Relaxed structures from a DFT study of these cases:
- MoO2Cl2 adsorbed on a full inhibitor layer of octylphosphonic acid (bound by OctPO3H2 + OH* → PC8H18O3* + H2O; 4.1 per nm²) on amorphous SiO2 with 4.1 OH per nm²
- the reaction [C8H17O3P]H* + MoO2Cl2 → [C8H17O3P]MoO2Cl* + HCl at a full inhibitor layer of octylphosphonic acid (bound by OctPO3H2 + OH* → PC8H18O3* + H2O; 4.1 per nm²) on amorphous SiO2 with 4.1 OH per nm²
- MoO2Cl2 adsorbed on a full inhibitor layer of octylphosphonic acid (bound by OctPO3H2 + OH* → PC8H18O3* + H2O; 4.1 per nm²), less one molecule per cell, on amorphous SiO2 with 4.1 OH per nm²
- the reaction O-H* + MoO2Cl2 → O-MoO2Cl* + HCl at a full inhibitor layer of octylphosphonic acid (bound by OctPO3H2 + OH* → PC8H18O3* + H2O; 4.1 per nm²), less one molecule per cell, on amorphous SiO2 with 4.1 OH per nm²

They can include metastable forms and reference structures, such as a clean host or a free molecule. Learned potentials proposed many of the starting structures, and made any amorphous part.

A slab (C48ClH113MoO74P6Si29), relaxed in r2SCAN+rVV10 with the first 34 atoms held:
272
Lattice="12.0481 0 0 -0.1842 12.0409 0 0 0 35" pbc="T T F"
H 6.495 8.504 6
H 1.397 2.37 6.221
H 5.891 4.253 6.189
H 11.44 11.547 6.236
O 0.269 11.591 6.618
O 0.771 2.226 6.933
O 8.161 3.645 7.092
H 10.633 4.226 7.212
Si 6.606 3.958 7.436
Si 6.571 8.685 7.449
Si 0.771 0.764 7.654
O 7.192 10.182 7.743
H 2.94 4.14 7.884
Si 9.444 3.98 8.027
O 5.941 2.668 8.148
O 7.549 7.546 8.092
O 5.076 8.57 8.086
O 2.237 0.405 8.21
O 6.488 5.182 8.481
O 9.145 0.083 8.704
O 11.695 0.874 8.784
O 9.067 5.368 8.81
O 3.884 10.753 8.875
O 9.703 2.679 8.951
Si 7.654 6.183 8.968
Si 7.948 10.878 9.001
Si 3.326 0.06 9.346
Si 10.2 1.178 9.301
Si 4.285 9.267 9.312
O 8.806 9.659 9.647
O 2.968 8.441 9.835
O 6.863 11.426 10.101
O 5.329 9.28 10.562
O 2.308 11.819 10.685
Si 3.001 4.305 9.325
O 2.993 5.899 9.45
O 4.472 1.169 9.665
Si 5.358 2.527 9.681
O 4.371 3.758 9.979
O 1.788 3.606 10.144
O 7.351 6.422 10.554
Si 2.84 7.021 10.573
O 10.271 1.069 10.904
O 6.472 2.655 10.888
Si 9.208 9.467 11.207
O 1.391 6.807 11.267
O 10.708 9.991 11.42
O 11.706 3.222 11.498
O 4.134 7.017 11.564
O 8.999 3.181 11.721
Si 1.271 3.32 11.654
Si 7.111 11.465 11.694
O 8.986 7.975 11.753
Si 10.405 2.362 11.881
Si 4.944 8.396 11.903
Si 7.647 7.076 12.013
Si 1.999 0.325 12.119
Si 7.578 2.472 12.072
O 8.257 10.424 12.087
O 7.814 0.873 12.152
O 1.986 1.955 12.206
O 0.281 11.92 12.257
O 6.388 8.015 12.505
O 1.583 4.591 12.63
O 5.84 11.082 12.621
Si 1.074 6.134 12.716
Si 11.461 10.643 12.682
O 3.889 9.224 12.819
O 11.571 6.225 13.214
O 0.402 9.458 13.152
O 7.86 6.074 13.254
O 2.686 11.608 13.272
O 10.615 1.858 13.385
O 7.32 2.843 13.663
O 1.836 7.164 13.73
O 10.426 11.228 13.808
Si 3.297 10.245 13.922
Si 5.885 11.207 14.243
Si 1.096 8.511 14.262
Si 10.354 0.678 14.437
O 6.204 0.716 14.534
Si 11.027 6.695 14.696
O 9.5 7.102 14.705
Si 7.427 1.707 14.831
O 7.185 10.362 14.783
O 8.825 0.886 14.942
O 3.838 5.456 14.862
Si 7.917 6.456 14.888
O 2.249 9.459 14.889
O 4.535 10.64 14.884
O 6.276 5.825 15.053
O 11.923 7.996 15.194
H 2.948 5.141 15.275
O 7.323 7.961 15.442
H 9.859 9.55 15.457
O 11.466 0.901 15.591
O 11.322 5.505 15.764
O 1.676 4.66 15.896
P 4.994 5.633 15.86
P 7.585 9.382 15.928
O 8.439 5.535 16.192
H 4.729 7.935 16.314
O 7.087 2.217 16.355
C 9.264 9.696 16.358
H 0.169 10.327 16.505
H 9.318 10.756 16.641
H 1.549 11.426 16.552
O 5.063 4.363 16.733
P 0.486 5.044 16.706
C 4.664 7.034 16.931
H 1.312 7.213 17.047
P 11.79 0.523 17.11
O 6.672 9.624 17.136
C 0.634 11.135 17.075
O 9.429 3.479 17.186
H 3.616 6.936 17.228
O 6.133 11.981 17.183
H 10.43 3.669 17.303
H 5.957 4.297 17.265
H 6.442 10.636 17.276
H 9.447 7.795 17.391
H 10.874 8.787 17.393
P 8.516 4.7 17.502
C 9.789 8.826 17.514
P 6.638 1.336 17.582
O 0.72 1.615 17.612
H 0.401 2.587 17.612
O 11.897 3.961 17.567
C 0.834 6.494 17.719
O 10.531 0.316 17.859
H 6.601 6.92 17.911
O 7.165 4.308 18.01
H 11.938 6.955 18.02
O 5.315 2.039 18.094
C 5.566 7.168 18.172
H 2.38 9.136 18.201
H 5.585 8.222 18.44
H 3.073 10.735 18.392
H 8.805 1.301 18.474
C 0.932 10.727 18.523
H 10.291 5.951 18.573
H 2.542 5.575 18.661
C 9.294 5.606 18.843
C 2.285 10.071 18.766
C 7.807 1.432 18.907
C 1.725 6.247 18.933
C 9.485 9.361 18.914
H 0.131 10.078 18.884
H 9.745 10.423 18.92
H 8.667 6.479 19.039
O 2.879 3.337 19.116
H 8.411 9.296 19.125
H 5.035 5.336 19.225
H 2.188 7.203 19.197
H 0.901 11.62 19.155
H 7.747 2.439 19.318
C 5.155 6.405 19.424
Mo 4.096 2.253 19.504
H 11.246 8.314 19.591
H 7.605 11.426 19.569
H 4.177 6.772 19.744
O 3.35 0.795 19.876
H 10.075 3.895 19.888
C 7.527 0.366 19.973
H 0.637 4.707 19.993
C 10.28 8.635 20.003
H 8.364 4.178 20.148
C 9.334 4.679 20.069
H 6.456 0.317 20.214
C 1.028 5.713 20.178
H 10.187 0.085 20.329
H 9.772 7.719 20.303
C 2.477 9.85 20.268
H 4.428 10.713 20.284
H 0.17 6.354 20.405
H 6.624 7.614 20.441
H 4.458 8.967 20.419
H 9.961 1.794 20.498
H 6.966 5.892 20.475
C 6.157 6.624 20.559
H 1.973 8.928 20.588
C 3.921 9.862 20.753
H 1.957 10.663 20.788
H 11.133 10.359 20.948
C 9.805 0.843 21.019
H 2.852 5.075 21.104
C 10.564 9.47 21.243
C 8.316 0.626 21.256
Cl 5.237 2.952 21.325
H 0.494 0.417 21.408
C 9.612 5.326 21.423
C 1.991 5.704 21.36
H 0.109 2.119 21.5
H 10.653 5.649 21.494
H 2.399 6.716 21.492
H 8.996 6.222 21.554
H 9.624 9.84 21.672
H 7.898 1.499 21.774
H 0.125 8.161 21.798
C 5.535 6.551 21.947
H 7.987 11.814 21.93
H 4.711 7.27 22.002
C 0.04 1.175 22.061
H 5.079 5.568 22.097
H 5.587 11.464 22.239
C 10.624 0.834 22.298
H 9.763 3.374 22.289
C 11.358 8.703 22.295
C 4.025 10.008 22.269
H 6.169 9.818 22.377
H 2.777 0.789 22.501
H 2.422 2.512 22.5
C 9.303 4.335 22.539
H 8.22 4.147 22.557
H 0.936 4.26 22.574
H 3.263 10.72 22.61
C 1.421 5.238 22.695
C 5.389 10.504 22.729
H 10.727 7.936 22.761
H 3.784 9.059 22.764
H 10.365 11.892 22.774
H 6.999 7.803 22.908
H 0.535 10.357 22.874
H 10.201 1.543 23.019
H 0.639 5.932 23.023
C 2.316 1.592 23.081
H 7.316 6.088 23.069
C 6.513 6.832 23.078
C 0.848 1.295 23.345
H 3.312 4.487 23.349
C -0.084 9.598 23.366
C 2.525 5.139 23.746
H 0.753 0.372 23.927
H 10.873 4.749 23.938
C 9.777 4.754 23.925
H 2.99 6.126 23.865
H 1.538 8.256 23.875
H 11.169 10.143 23.887
H 2.888 1.716 24.003
H 0.409 2.087 23.965
H 9.473 5.788 24.127
C 5.484 10.685 24.237
H 4.999 7.515 24.443
C 0.752 8.828 24.375
C 5.859 6.835 24.454
H 6.468 11.049 24.54
H 4.74 11.406 24.584
H 9.333 2.787 24.652
H 5.451 5.839 24.66
H 5.299 9.745 24.762
H 0.135 8.12 24.932
H 1.542 3.684 24.99
C 9.256 3.818 25.016
C 2.098 4.619 25.116
H 1.232 9.492 25.098
H 8.186 4.003 25.173
H 0.336 5.859 25.403
H 7.215 8.246 25.383
H 7.68 6.56 25.589
C 6.826 7.239 25.556
H 2.995 4.363 25.689
C 1.265 5.608 25.918
H 1.815 6.539 26.078
H 11.066 3.729 26.161
C 10.002 3.921 26.344
H 10.167 6.092 26.422
H 6.353 7.227 26.54
H 0.997 5.204 26.896
H 9.659 3.122 27.009
C 9.838 5.26 27.049
H 8.792 5.437 27.311
H 10.421 5.297 27.971

A slab (C48Cl2H114MoO74P6Si29), relaxed in r2SCAN+rVV10 with the first 34 atoms held:
274
Lattice="12.0481 0 0 -0.1842 12.0409 0 0 0 35" pbc="T T F"
H 6.495 8.504 6
H 1.397 2.37 6.221
H 5.891 4.253 6.189
H 11.44 11.547 6.236
O 0.269 11.591 6.618
O 0.771 2.226 6.933
O 8.161 3.645 7.092
H 10.633 4.226 7.212
Si 6.606 3.958 7.436
Si 6.571 8.685 7.449
Si 0.771 0.764 7.654
O 7.192 10.182 7.743
H 2.94 4.14 7.884
Si 9.444 3.98 8.027
O 5.941 2.668 8.148
O 7.549 7.546 8.092
O 5.076 8.57 8.086
O 2.237 0.405 8.21
O 6.488 5.182 8.481
O 9.145 0.083 8.704
O 11.695 0.874 8.784
O 9.067 5.368 8.81
O 3.884 10.753 8.875
O 9.703 2.679 8.951
Si 7.654 6.183 8.968
Si 7.948 10.878 9.001
Si 3.326 0.06 9.346
Si 10.2 1.178 9.301
Si 4.285 9.267 9.312
O 8.806 9.659 9.647
O 2.968 8.441 9.835
O 6.863 11.426 10.101
O 5.329 9.28 10.562
O 2.308 11.819 10.685
Si 3.003 4.304 9.326
O 2.985 5.898 9.466
O 4.472 1.17 9.667
Si 5.362 2.528 9.685
O 4.375 3.759 9.979
O 1.791 3.593 10.134
O 7.339 6.419 10.55
Si 2.83 7.025 10.583
O 10.274 1.074 10.902
O 6.475 2.658 10.896
Si 9.187 9.46 11.214
O 1.389 6.809 11.293
O 10.689 9.972 11.43
O 11.708 3.235 11.495
Si 1.274 3.32 11.647
O 4.119 7.03 11.582
O 9.008 3.187 11.741
Si 7.104 11.479 11.694
O 8.97 7.965 11.757
Si 10.414 2.364 11.881
Si 4.942 8.403 11.908
Si 7.633 7.063 12.012
Si 1.985 0.328 12.108
O 7.84 0.877 12.131
Si 7.585 2.471 12.08
O 8.225 10.411 12.092
O 1.98 1.954 12.207
O 0.269 11.916 12.209
O 6.383 8.011 12.504
O 1.612 4.58 12.622
O 5.81 11.184 12.627
Si 1.093 6.116 12.743
Si 11.489 10.622 12.661
O 3.916 9.251 12.838
O 0.469 9.45 13.084
O 7.82 6.035 13.236
O 11.592 6.182 13.248
O 2.654 11.616 13.274
O 10.653 1.84 13.374
O 7.323 2.811 13.676
O 1.855 7.154 13.75
O 10.503 11.199 13.829
Si 3.28 10.262 13.928
Si 1.103 8.511 14.239
Si 5.857 11.239 14.252
Si 10.373 0.653 14.415
O 9.475 7.079 14.648
O 6.185 0.734 14.666
Si 11.012 6.709 14.695
O 7.095 10.274 14.703
O 8.818 0.787 14.826
Si 7.477 1.693 14.863
O 3.961 5.128 14.894
Si 7.913 6.395 14.872
O 2.246 9.455 14.89
O 4.488 10.719 14.898
O 6.361 5.611 15.113
O 11.888 8.042 15.136
H 3.013 4.998 15.266
O 7.248 7.874 15.377
H 9.747 9.53 15.368
O 11.394 0.962 15.63
H 4.313 1.498 15.587
O 1.6 4.799 15.72
Cl 3.154 1.954 15.942
P 5.081 5.379 15.926
O 11.278 5.599 15.855
P 7.488 9.304 15.861
O 8.516 5.571 16.23
H 4.757 7.711 16.304
C 9.155 9.692 16.269
H 0.057 10.399 16.295
H 1.459 11.458 16.342
O 7.338 2.235 16.393
H 9.14 10.766 16.491
P 0.531 5.154 16.694
O 5.268 4.163 16.854
C 4.663 6.814 16.923
C 0.59 11.126 16.913
H 1.408 7.313 16.969
O 6.535 9.517 17.044
P 11.712 0.469 17.119
H 3.599 6.691 17.145
O 6.825 11.901 17.194
O 9.623 3.607 17.328
H 9.707 7.876 17.301
H 6.549 10.542 17.289
H 10.664 3.809 17.427
H 6.511 4.257 17.499
C 9.743 8.955 17.472
H 10.801 9.219 17.503
P 6.892 1.287 17.622
O -0.027 4.054 17.595
P 8.707 4.815 17.554
O 0.579 1.573 17.713
H 0.335 2.55 17.671
C 0.868 6.657 17.66
O 10.473 0.135 17.848
H -0.103 7.142 17.8
O 5.446 1.687 17.936
H 6.514 7.112 18.004
O 2.925 4.254 18.098
O 7.345 4.397 18.113
H 3.138 10.212 18.111
C 5.456 6.93 18.228
H 0.844 9.449 18.266
C 1.007 10.531 18.271
Mo 3.972 2.969 18.434
H 2.668 11.875 18.419
H 10.338 6.217 18.622
H 4.972 8.985 18.639
H 8.955 1.499 18.651
C 2.442 10.841 18.68
H 5.412 5.974 18.753
C 9.111 9.332 18.811
H 8.813 10.382 18.766
C 9.365 5.806 18.889
H 2.604 6.204 18.86
C 7.932 1.616 19.015
C 1.614 6.638 18.989
H 8.673 6.641 19.04
H 8.195 8.756 18.976
H 0.342 10.923 19.048
O 2.951 1.858 19.159
C 4.939 8.025 19.153
H 7.778 2.645 19.325
H 1.773 7.689 19.259
H 3.889 7.826 19.375
H 10.895 9.864 19.85
H 10.53 8.158 19.948
H 7.665 11.682 19.885
H 0.758 4.906 19.969
C 10.073 9.155 19.978
H 10.371 4.335 20.105
C 7.659 0.674 20.189
H 8.621 4.264 20.226
C 9.469 4.951 20.168
C 0.955 5.962 20.181
C 2.642 10.654 20.18
H 4.802 10.709 20.184
Cl 5.107 3.665 20.284
H 6.716 8.468 20.313
H 10.32 0.248 20.444
H 10.196 1.98 20.381
H -0.01 6.439 20.385
H 2.534 9.592 20.443
H 4.226 0.205 20.519
H 6.606 0.731 20.477
C 5.693 8.111 20.476
H 1.83 11.174 20.705
C 3.967 11.172 20.722
H 6.464 6.118 20.842
H 0.658 1.034 21.024
C 10.025 1.121 21.04
H 4.75 6.292 21.097
H 5.212 8.869 21.097
C 5.708 6.8 21.25
H 2.741 5.46 21.258
C 9.44 9.382 21.342
H 8.924 10.349 21.343
C 8.542 1.034 21.386
H 0.277 2.684 21.442
C 1.868 6.11 21.394
H 10.291 6.507 21.432
H 2.262 7.137 21.411
C 9.481 5.773 21.451
H 8.55 6.347 21.518
H 8.667 8.627 21.529
H 3.08 1.666 21.756
H 8.21 1.993 21.804
C 0.306 1.663 21.851
H 8.387 0.292 22.178
C 10.941 1.25 22.249
H 6.253 10.812 22.218
C 4.108 10.919 22.219
H 11.227 10.115 22.288
H 2.586 3.237 22.368
H 3.927 9.856 22.427
H 10.981 8.392 22.479
C 10.455 9.357 22.476
H 5.8 0.349 22.638
C 2.665 2.177 22.628
H 10.558 4.325 22.621
H 8.818 4.152 22.7
C 9.625 4.897 22.688
C 1.239 5.829 22.749
C 5.913 6.967 22.746
H 10.972 0.298 22.794
H 0.887 4.792 22.791
C 5.462 11.315 22.789
H 3.317 11.461 22.751
H 0.353 6.464 22.879
C 1.304 1.605 22.999
H 10.532 1.985 22.953
H 6.834 7.532 22.952
H 5.119 5.011 23.133
H 5.093 7.58 23.145
H 6.86 5.093 23.218
H 1.413 0.562 23.322
H 3.385 2.088 23.446
C 5.947 5.635 23.487
H 3.1 5.452 23.749
H 2.6 7.133 23.76
C 9.834 9.592 23.846
H 9.323 10.562 23.846
H 0.897 2.145 23.861
C 2.229 6.107 23.876
C 9.612 5.682 23.995
H 10.5 6.326 24.037
H 8.749 6.357 24.003
H 9.055 8.841 24.021
C 5.605 10.977 24.266
H 5.498 9.901 24.431
H 6.58 11.277 24.656
H 11.633 10.305 24.823
H 4.838 11.48 24.86
H 0.499 4.134 24.973
C 5.859 5.805 24.995
H 11.355 8.573 25.006
C 10.859 9.547 24.971
H 10.27 3.94 25.06
C 9.584 4.779 25.226
H 8.585 4.337 25.327
C 1.677 5.931 25.286
H 4.911 6.27 25.276
H 6.66 6.451 25.36
H 0.803 6.581 25.412
H 2.164 3.829 25.463
H 5.933 4.851 25.521
C 1.307 4.492 25.613
H 10.401 9.722 25.946
H 2.423 6.285 26.006
H 8.946 7.367 26.173
H 10.987 5.887 26.407
C 9.977 5.481 26.524
H 0.976 4.386 26.648
C 9.034 6.6 26.947
H 8.033 6.214 27.149
H 10.04 4.74 27.327
H 9.39 7.091 27.854

A slab (C40Cl2H97MoO72P5Si29), relaxed in r2SCAN+rVV10 with the first 34 atoms held:
246
Lattice="12.0481 0 0 -0.1842 12.0409 0 0 0 35" pbc="T T F"
H 6.495 8.504 6
H 1.397 2.37 6.221
H 5.891 4.253 6.189
H 11.44 11.547 6.236
O 0.269 11.591 6.618
O 0.771 2.226 6.933
O 8.161 3.645 7.092
H 10.633 4.226 7.212
Si 6.606 3.958 7.436
Si 6.571 8.685 7.449
Si 0.771 0.764 7.654
O 7.192 10.182 7.743
H 2.94 4.14 7.884
Si 9.444 3.98 8.027
O 5.941 2.668 8.147
O 7.549 7.546 8.092
O 5.076 8.57 8.086
O 2.237 0.405 8.21
O 6.488 5.182 8.481
O 9.145 0.083 8.704
O 11.695 0.874 8.784
O 9.067 5.368 8.81
O 3.884 10.753 8.875
O 9.703 2.679 8.951
Si 7.654 6.183 8.968
Si 7.948 10.878 9.001
Si 3.326 0.06 9.346
Si 10.2 1.178 9.301
Si 4.285 9.267 9.312
O 8.806 9.659 9.647
O 2.968 8.441 9.835
O 6.863 11.426 10.101
O 5.329 9.28 10.562
O 2.308 11.819 10.685
Si 3 4.289 9.324
O 2.959 5.881 9.477
O 4.472 1.169 9.665
Si 5.362 2.526 9.684
O 4.377 3.76 9.98
O 1.793 3.542 10.11
O 7.337 6.43 10.544
Si 2.83 7.025 10.578
O 10.28 1.081 10.909
O 6.475 2.645 10.891
Si 9.213 9.46 11.199
O 1.377 6.845 11.277
O 10.722 9.959 11.391
O 11.697 3.252 11.477
Si 1.265 3.302 11.624
O 4.127 7.02 11.567
O 8.992 7.968 11.747
Si 7.106 11.451 11.702
O 8.991 3.167 11.771
Si 10.415 2.371 11.894
Si 4.943 8.397 11.907
Si 7.648 7.081 11.993
Si 2 0.305 12.123
Si 7.563 2.452 12.092
O 8.247 10.399 12.082
O 7.814 0.856 12.155
O 1.944 1.934 12.211
O 0.313 11.829 12.265
O 6.388 8.005 12.507
O 1.63 4.591 12.556
Si 1.096 6.118 12.706
Si 11.436 10.598 12.684
O 5.846 11.08 12.657
O 3.893 9.213 12.844
O 7.905 6.061 13.205
O 11.602 6.146 13.244
O 0.24 9.357 13.271
O 2.703 11.604 13.269
O 10.701 1.89 13.398
O 7.252 2.805 13.676
O 1.855 7.138 13.736
O 10.361 11.262 13.7
Si 3.277 10.239 13.938
Si 1.065 8.446 14.323
Si 5.881 11.15 14.286
Si 10.395 0.678 14.417
O 4.07 4.691 14.438
O 6.264 0.635 14.661
H 3.164 4.431 14.737
Si 11.062 6.553 14.74
Si 7.899 6.345 14.84
O 9.532 6.942 14.797
O 7.089 10.167 14.797
O 8.858 0.928 14.897
Si 7.444 1.705 14.875
O 6.186 5.885 14.892
O 2.198 9.46 14.881
O 4.502 10.631 14.914
H 9.857 9.346 15.117
O -0.057 7.8 15.31
H 3.938 7.523 15.398
O 1.556 4.153 15.453
P 4.915 5.374 15.57
O 7.422 7.823 15.602
O 11.414 0.641 15.656
O 11.323 5.297 15.759
H 9.265 10.859 15.767
O 8.306 5.13 15.914
P 7.691 9.29 15.938
C 9.386 9.8 15.987
H 11.622 1.488 16.096
C 3.954 6.762 16.183
H 2.926 6.394 16.276
O 7.189 2.23 16.415
P 0.422 4.393 16.367
O 5.178 4.406 16.71
O 11.678 3.098 16.773
H 11.277 9.951 16.885
H 4.83 2.815 17.014
H 10.729 3.333 17.142
C 10.268 9.707 17.23
O 4.876 1.856 17.294
H 5.448 7.776 17.34
H 3.07 8.976 17.296
O 6.963 9.585 17.26
P 8.57 4.915 17.443
H 6.713 10.589 17.387
O 6.336 11.97 17.363
P 6.358 1.401 17.508
H 6.36 4.67 17.533
C 4.462 7.336 17.502
H 10.22 6.597 17.581
H 10.319 8.693 17.623
O 9.423 3.712 17.672
H 1.131 6.231 17.71
H 2.963 4.558 17.836
C 0.906 5.176 17.906
H 9.656 11.664 17.864
O 7.176 4.877 18.136
H 8.642 7.205 18.098
C 3.53 8.395 18.102
H 0.605 11.273 18.121
C 9.334 6.361 18.173
H 4.605 6.521 18.217
C 9.867 10.691 18.322
H 4.834 10.059 18.431
C 2.113 4.461 18.516
H 1.909 3.387 18.583
H 0.045 5.148 18.581
H 2.706 7.895 18.627
H 12.031 0.661 18.734
H 8.963 1.641 18.767
H 8.931 10.36 18.786
C 4.25 9.367 19.042
C 0.11 11.686 19.008
H 3.038 0.285 19.074
C 6.858 1.938 19.131
H 6.764 3.024 19.173
H 11.362 7.5 19.365
C 10.937 10.858 19.394
H 4.605 4.744 19.519
C 8.251 1.497 19.582
C 9.747 6.121 19.631
H 5.738 7.9 19.603
H 3.508 9.986 19.56
H 10.291 5.173 19.696
H 11.279 9.871 19.722
H 8.24 0.429 19.823
H 6.083 1.525 19.788
H 2.16 1.613 19.8
C 2.509 4.998 19.886
H 2.515 6.095 19.86
H 6.799 10.093 19.858
C 2.492 0.583 19.976
C 10.626 7.257 20.143
C 5.174 8.715 20.069
C 1.091 11.733 20.173
H 10.791 1.96 20.336
C 3.887 4.511 20.315
H 8.857 6.005 20.259
H 10.017 8.159 20.273
H 10.486 11.325 20.275
H 3.883 3.417 20.403
H 1.427 10.711 20.395
H 8.68 3.375 20.511
H 1.758 4.714 20.635
C 6.181 9.689 20.669
C 8.722 2.313 20.78
H 0.946 8.268 20.875
H 4.582 8.254 20.869
H 0.738 0.027 21.071
H 4.283 1.183 21.078
H 6.452 5.251 21.091
H 5.663 10.547 21.114
C 3.409 0.537 21.19
C 10.136 1.96 21.218
H 11.936 6.007 21.293
H 7.473 8.099 21.324
H 8.89 10.153 21.27
C 11.391 6.951 21.424
H 3.581 11.561 21.371
H 10.154 0.935 21.611
H 8.026 2.185 21.62
C 4.373 5.131 21.617
H 4.231 6.218 21.575
C 7.082 9.047 21.717
H 0.725 2.51 21.773
C 0.339 8.055 21.766
H 5.995 3.745 21.866
H 10.691 3.933 21.872
C 5.837 4.83 21.898
H 11.841 8.98 21.985
H 2.878 0.861 22.09
C 8.243 9.943 22.126
C 10.713 2.907 22.261
H 10.698 6.793 22.259
H 2.872 9.008 22.275
H 3.758 4.776 22.453
H 7.881 10.904 22.501
H 6.483 8.79 22.598
C 0.088 2.549 22.667
H 8.426 5.419 22.741
H 1.795 6.771 22.668
C 1.28 7.708 22.914
H 8.86 9.491 22.906
H 0.101 1.534 23.087
H 1.065 10.561 23.054
H 10.073 2.913 23.151
H 0.748 4.516 23.226
C 6.315 5.366 23.24
C 2.324 8.788 23.2
H 2.76 2.977 23.285
H 6.175 6.453 23.264
H 7.915 3.94 23.544
C 7.77 5.023 23.522
O 5.382 11.402 23.534
O 5.311 2.045 23.566
C 0.696 3.516 23.674
H 0.699 7.51 23.823
C 1.742 10.08 23.762
H 3.064 8.391 23.903
H 5.678 4.956 24.033
H 2.533 10.798 23.991
C 2.081 3.083 24.134
Mo 5.905 0.737 24.431
H 0.028 3.607 24.538
H 8.11 5.426 24.479
H 2.036 2.114 24.639
Cl 8.134 0.957 24.65
H 1.186 9.889 24.684
H 2.525 3.802 24.826
Cl 4.854 0.6 26.416
